DFT results

crystal & space group & functional & net spin moment [Bohr magnetons per atom] \\
\hline
ZnTiO3 & Imma & r2SCAN+U & 0.00 \\
Be13C5N2 & P4/mmm & r²SCAN & 0.00 \\